Calculated properties

We ran GW (G0W0@PBEsol) on 1T-titanium ditelluride and found that its N(E) within ~0.2 eV of EF is 0.350 states/eV per atom and its mean magnitude of the group velocity on the Fermi surface is 4.128 10⁵ m/s.
We ran DFT-HSE06 on Au₃Pt [P4/mmm, No. 123] and found that its N(E) within ~0.2 eV of EF is 0.311 states/eV per atom and its mean magnitude of the group velocity on the Fermi surface is 9.985 10⁵ m/s.